Calculated properties

Calculations on Sc6GeTe2S3 [C2, #5] with DFT (r2SCAN) yield a transverse wave speed cT in a polycrystalline solid of 3.260 km/s and a Debye characteristic temperature from elastic data of 391.0 K.